- Sn2Cu3Ni3 (space group Pmm2): DFT-PBE cell parameter a 4.349 angstrom, b-axis lattice constant 5.428 angstrom, cell length c 4.642 angstrom, density 9.155 g cm⁻³, mean nearest-neighbour (NN) spacing 2.605 angstrom, shortest center-to-vertex distance in the Ni coordination polyhedron 2.572 angstrom